Simulation summary

rev-vdW-DF2 run on C15 Al₂Y, La replacing Y (La_Y), substituted fraction x = 1/8 (remark: doubtful: it includes the strain energy of another functional's geometry) finished: substitution energy = 0.36 eV
DFT-LDA run on ordered SnS₁.₅Se₀.₅ [#156], Sb replacing Sn (Sb_Sn) (site 4 of 4), substituted fraction x = 1/12 (remark: doubtful: it includes the strain energy of another functional's geometry) finished: substitution energy = 0.88 eV
SevenNet-0+D3(BJ) (machine-learned potential) run on LiNbO2 [P63/mmc], Cl substituting for O, 1 in 16 finished: substitution energy = 2.96 eV
DFT (PBE) run on stishovite (SiO2) [P42/mnm], Al substituting for Si, 1 in 8 (remark: doubtful: it includes the strain energy of another functional's geometry) finished: substitution energy = 0.84 eV
DFT-LDA run on C₂TaV [#166], W replacing Ta (W_Ta), substituted fraction x = 1/7 (remark: doubtful: it includes the strain energy of another functional's geometry) finished: substitution energy = 1.53 eV
MACE-MPA-0+D3(BJ) (machine-learned potential) run on ordered HgSe₀.₅Te₀.₅ [#160], Al replacing Hg (Al_Hg) (next to 3 Se and 1 Te), substituted fraction x = 1/14 finished: substitution energy = -0.88 eV
AM05 run on Ge₃Si₂Sn [#156], Sb replacing Ge (Sb_Ge) (next to 1 Ge and 3 Sn), substituted fraction x = 1/12 (remark: doubtful: it includes the strain energy of another functional's geometry) finished: substitution energy = 0.70 eV
r2SCAN meta-GGA run on BMo [#15], W replacing Mo (W_Mo), substituted fraction x = 1/14 finished: substitution energy = 0.25 eV
r2SCAN meta-GGA run on MgAg6Zn [P4/mmm], Cd substituting for Mg, 1 in 4 finished: substitution energy = 0.37 eV
r2SCAN meta-GGA run on InN₄Sc₂Y [#139], Pb replacing Sc (Pb_Sc), substituted fraction x = 1/8 finished: substitution energy = 6.63 eV
r2SCAN meta-GGA run on CdPb₂S₂Se [#156], Bi replacing Cd (Bi_Cd), substituted fraction x = 1/4 (remark: doubtful: it includes the strain energy of another functional's geometry) finished: substitution energy = 1.30 eV
DFT-LDA run on HfN₃Ti₂ [#164], F replacing N (F_N) (next to 6 Ti), substituted fraction x = 1/12 (remark: doubtful: it includes the strain energy of another functional's geometry) finished: substitution energy = 0.29 eV
DFT-LDA run on ordered Ge₀.₇₅Si₀.₂₅ [#160], Al replacing Ge (Al_Ge) (next to 4 Ge), substituted fraction x = 1/48 (remark: doubtful: it includes the strain energy of another functional's geometry) finished: substitution energy = 0.24 eV
rev-vdW-DF2 run on 3R-MoSe₂ [#160], S replacing Se (S_Se) (site 2 of 2), substituted fraction x = 1/24 finished: substitution energy = -0.52 eV
DFT (PBEsol) run on Cd₂ClP [#160], Se replacing Cl (Se_Cl), 1 in every 7, with +2.4% equibiaxial strain parallel to (0001) in the ordered crystal's frame finished: substitution energy = 0.23 eV
DFT (PBE) run on GaAl3As2SbP [Pm], Mg substituting for Ga, 1 in 4 (remark: doubtful) finished: substitution energy = 0.35 eV
DFT (PBEsol) run on LiMg₂Pt [#166], In replacing Li (In_Li), doped at 1 in 8, biaxially strained by +2% in the (111) plane (remark: doubtful: it includes the strain energy of another functional's geometry) finished: substitution energy = 0.48 eV
PBE+rVV10L run on In4P3As [P1], Pb substituting for In (site 1 of 4), 1 in 16 (remark: doubtful: it includes the strain energy of another functional's geometry) finished: substitution energy = 1.27 eV
AM05 run on Cu₂Ni [#225], Co replacing Ni (Co_Ni), substituted fraction x = 1/8 (remark: doubtful: it includes the strain energy of another functional's geometry) finished: substitution energy = 0.77 eV
DFT-LDA run on AlAs₆In₅ [#1], Ge replacing As (Ge_As) (site 4 of 6), substituted fraction x = 1/12 (remark: doubtful: it includes the strain energy of another functional's geometry) finished: substitution energy = 1.22 eV
SevenNet-l3i5 (machine-learned potential) run on Ge₂N₂O [#8], P replacing O (P_O), substituted fraction x = 1/6 finished: substitution energy = 4.05 eV
DFT (PBE) run on MgO [#139], P replacing O (P_O), doped at 1 in 27, biaxially strained by +0.8% in the (001) plane finished: substitution energy = 9.27 eV
PBEsol+D3(BJ) run on beta-N₄Si₃ [#176], C replacing N (C_N) (site 1 of 2), substituted fraction x = 1/16 (remark: doubtful: it includes the strain energy of another functional's geometry) finished: substitution energy = 3.95 eV
r²SCAN+rVV10 run on CaMo₂O₈Pb [#82], Nb replacing Mo (Nb_Mo) (site 1 of 2), substituted fraction x = 1/4 finished: substitution energy = -0.48 eV